{"formula": "amorphous In-Ga-Zn-O (In:Ga:Zn = 1:1:2)", "case": "In atom (neighbours O at 2.13, 2.14, 2.16, 2.19, 2.25 and 2.39 Å; nearest metal In at 2.98 Å; 5.56 Å from the defect) at an O vacancy holding one H (charge 0; as H on metal; the missing O was bonded to 1 In and 2 Zn; nearest metals Zn at 1.8 Å, Zn at 2.2 Å, Zn at 2.8 Å, In at 3.0 Å and Zn at 3.3 Å)", "xc": "LAK on r²SCAN geometries", "remark": "not checked against measurements; a learned potential made the glass; it may ionize in a larger cell; the isotropic part lacks core polarization; this form is never the stable one in HSE06", "a_iso(¹¹⁵In) [MHz]": 167, "principal value of A(¹¹⁵In) with the smallest magnitude [MHz]": 163, "¹¹⁵In HFCC (intermediate-magnitude principal component) [MHz]": 163, "largest-magnitude eigenvalue of the In-115 hyperfine matrix [MHz]": 173}
{"formula": "amorphous In-Ga-Zn-O (In:Ga:Zn = 1:3:2)", "case": "In atom (neighbours O at 2.05, 2.11, 2.13 and 2.29 Å; nearest metal Ga at 2.90 Å; 4.99 Å from the defect) with the most spin in its sphere at an O vacancy (charge +1; the missing O was bonded to 2 Ga and 1 Zn; nearest metals Zn at 2.0 Å, Ga at 2.3 Å, Ga at 2.4 Å, Ga at 3.0 Å and In at 3.4 Å)", "xc": "HSE06 on r²SCAN geometries", "remark": "not checked against measurements; a learned potential made the glass; this method's Ga and In couplings were 30 to 70% too small in two measured radicals; the isotropic part lacks core polarization; this form is never the stable one in HSE06", "a_iso(¹¹⁵In) [MHz]": 2685, "principal value of A(¹¹⁵In) with the smallest magnitude [MHz]": 2623, "¹¹⁵In HFCC (intermediate-magnitude principal component) [MHz]": 2629, "largest-magnitude eigenvalue of the In-115 hyperfine matrix [MHz]": 2803}